silicon (100)-(2×1) surface with one OH group and one hydrogen atom per dimer and the groups lined up on one side of the row, band of the rock of CH3 bonded to C (mixed with the C-C stretch of CH3 bonded to C; N-C stretch of CH2 bonded to C and N; the 2nd highest in wavenumber of 3 such; one mode per cell) at the reacting site after the step O-H* + Hf(NEtMe)4 → O-Hf(NEtMe)3* + HNEtMe, 1.2 nm² cell / rev-vdW-DF2 (remark: the product may have lower forms) / harmonic vibrational wavenumber ν̃ 876 cm-1